Calculated properties

Calculations on the (001) surface of Rh4Pt (I4/m) (7.6 Å film) with r²SCAN yield an average nearest-neighbor distance ⟨dNN⟩ of 2.644 Å, a slab thickness between the outermost nuclei of 5.697 Å and a min. internuclear distance of 2.634 Å.
With HSE06, we obtain for the (110) surface plane of strontium tin oxide SrSnO3 (Cmcm) (slab thickness = 12.2 Å) an average nearest-neighbor distance ⟨dNN⟩ of 2.117 Å, a slab thickness between the outermost nuclei of 11.77 Å and a min. internuclear distance of 1.944 Å.
With HSE06, we obtain for the (11-20) surface plane of rubidium lithium aluminum fluoride Rb2LiAlF6 (P-3m1) (slab thickness = 5.9 Å) an average nearest-neighbor distance ⟨dNN⟩ of 1.997 Å, a slab thickness between the outermost nuclei of 4.998 Å and a min. internuclear distance of 1.814 Å.
With r²SCAN, we obtain for intermetallic Cr2Mn (11-20) (P-3m1) (slab thickness = 9.8 Å) an average nearest-neighbor distance ⟨dNN⟩ of 2.354 Å, a slab thickness between the outermost nuclei of 7.787 Å and a min. internuclear distance of 2.333 Å.
Calculations on intermetallic Sr3Rh4Zn2 (110) (C2/m) (slab thickness = 8.0 Å) with r²SCAN yield an average nearest-neighbor distance ⟨dNN⟩ of 2.669 Å, a slab thickness between the outermost nuclei of 7.180 Å and a min. internuclear distance of 2.444 Å.
With PBEsol, we obtain for a thin film exposing the (110) face of intermetallic ScHfZn2 (ca. 9 Å thick, outermost hafnium exchanged for silver) an average nearest-neighbor distance ⟨dNN⟩ of 2.729 Å, a vertical height h between the lowest and highest atoms of 6.827 Å and a separation between a replacement atom and the closest atom in the rest of the thin film of 2.676 Å.
With r²SCAN, we obtain for intermetallic Ni2CuIn (100) (I-4m2) (slab thickness = 3.7 Å) an average nearest-neighbor distance ⟨dNN⟩ of 2.409 Å, a slab thickness between the outermost nuclei of 3.388 Å and a min. internuclear distance of 2.284 Å.
Calculations on the (10-10) surface plane of yttrium ruthenium gallium germanide Y3RuGa3Ge2 (P-62m) (slab thickness = 11.9 Å) with r²SCAN yield an average nearest-neighbor distance ⟨dNN⟩ of 2.710 Å, a slab thickness between the outermost nuclei of 10.63 Å and a min. internuclear distance of 2.607 Å.
With PBEsol, we obtain for intermetallic Co2Pt (001) (I41/amd) (slab thickness = 16.4 Å) an average nearest-neighbor distance ⟨dNN⟩ of 2.503 Å, a slab thickness between the outermost nuclei of 14.51 Å and a min. internuclear distance of 2.423 Å.
Calculations on the (11-20) surface of ZrTi2Pt3Si3 (P3m1) (4.2 Å film) with r²SCAN yield an average nearest-neighbor distance ⟨dNN⟩ of 2.426 Å, a slab thickness between the outermost nuclei of 2.508 Å and a min. internuclear distance of 2.342 Å.
With r²SCAN, we obtain for Sc2NS (11-20) (P63/mmc) (slab thickness = 6.6 Å) an average nearest-neighbor distance ⟨dNN⟩ of 2.228 Å, a slab thickness between the outermost nuclei of 5.752 Å and a min. internuclear distance of 2.109 Å.
With r²SCAN, we obtain for the (110) surface of Ir8Ni (I4/mmm) (11.4 Å film) an average nearest-neighbor distance ⟨dNN⟩ of 2.629 Å, a slab thickness between the outermost nuclei of 9.370 Å and a min. internuclear distance of 2.597 Å.